Q: What does CCSD(T) with measured sublimation enthalpies give for the MoO2Br2/CH3OH process for Mo, MoO2Br2(g) + 3 CH3OH(g) → Mo(s) + 3 HCHO(g) + 2 HBr(g) + 2 H2O(g)?
A: The reaction enthalpy at 298 K is 2.37 eV.